Calculated properties

formula; space group; system; method; result; experimental value
Mg3Sb2; P-3m1; (0001) surface, ending in Mg over Sb, from the bulk band edges; HSE06 hybrid DFT; EA 2.94 eV; Mg3Sb2 (P-3m1): electron affinity = 3 eV
Co9Si4B2(110) surface; I-42m; half a layer of CoSi2 termination above 2 Co; r2SCAN meta-GGA; m_loc of the uppermost Co sites 1.08 μB; -
ordered Hg0.75Cd0.25Te(100) surface; P-43m; half a layer of Hg termination above 2 Te; r2SCAN+rVV10; specific surface energy 0.23 J/m^2; -
Y(CN2)F; P2_1/m; O_{N} defect, site 2e at 0.56 0.25 0.78; r2SCAN with HSE06 band edges; "(+/-) CTL above the VBM 3.29 eV; (+/-) CTL below the CBM 1.27 eV"; -